{"formula": "Ta3Pt4C", "sg": "Cmcm", "xc": "r2SCAN meta-GGA", "remark": "the magnetic order is undecided", "largest local moment [μ_B]": 0.20, "spontaneous magnetization [T]": 0.01, "absolute spin polarisation at the Fermi level [%]": 6, "lowest energy among non-FM spin configurations, referenced to FM [meV per magnetic atom]": 0.0}
{"formula": "Sr2Lu2O5", "sg": "P21/m", "xc": "r2SCAN meta-GGA", "atomic volume [Å³/atom]": 14.7}
{"formula": "Sb2F5", "sg": "Pnnm", "xc": "r2SCAN+rVV10", "volumetric mass density [g/cm3]": 5.09, "decomposition energy ΔEd (compound minus competing phases) [meV/atom]": 64, "cohesive energy [eV/atom]": 3.76}
{"formula": "Mo2B2O9", "sg": "C2", "xc": "r2SCAN meta-GGA", "magnetization M [μ_B/atom]": 0.00}
{"formula": "CuNi3O6", "sg": "Cmmm", "case": "(100)-oriented surface", "xc": "r2SCAN meta-GGA", "surface energy [J m⁻²]": 1.48}
{"formula": "Mn3Sc4In6Al11O36", "sg": "P321", "xc": "r2SCAN meta-GGA", "magnetisation with non-collinear order allowed [T]": 0.00, "energy of the FM state above the lowest magnetic order (collinear or noncollinear) [meV per magnetic atom]": 193}
{"formula": "K2GeH6", "sg": "Fm-3m", "xc": "r2SCAN meta-GGA", "remark": "the crystal is unstable", "ΔE for H2 release [eV per molecule]": -0.78}
{"formula": "Ga2SiO5", "sg": "Pnnm", "xc": "r2SCAN meta-GGA", "atomic volume [Å³/atom]": 11.6}
{"formula": "Ga4BiAs3", "sg": "P-43m", "xc": "r2SCAN+rVV10", "volumetric mass density [g/cm3]": 6.02, "decomposition energy ΔEd (compound minus competing phases) [meV/atom]": 57, "cohesive energy [eV/atom]": 3.26, "N(EF) [per eV per atom]": 0.00}
{"formula": "B6P", "sg": "Cmcm", "xc": "r2SCAN meta-GGA", "formation energy from the elements [eV/atom]": -0.32, "measured": "B6P (R-3m): formation enthalpy = -129.7 kJ/mol (298 K, from white phosphorus; uncertainty up to 25 kcal/mol; assumed Debye temperature used, vapour equilibrium)"}
{"formula": "BaAg2O2", "sg": "I41/amd", "xc": "AFQMC on cohesion (with the RPA's size correction)", "AFQMC cohesive energy [eV/atom]": 3.89, "correlation share of E_coh [%]": 54}
{"formula": "CoGaNbO6", "sg": "P2/c", "xc": "r2SCAN+U", "volumetric mass density [g/cm3]": 5.50, "decomposition energy ΔEd (compound minus competing phases) [meV/atom]": 85}